Computed values

crystal	space group	method	intrinsic S at T = 300 K (DOS scattering model) [μV K⁻¹]	intrinsic S at T = 600 K (DOS scattering model) [μV K⁻¹]	intrinsic S at T = 900 K (DOS scattering model) [μV K⁻¹]
Ba$_{3}$CrN$_{3}$	P6$_{3}$/m	HSE06 + SOC	-16	-27	-38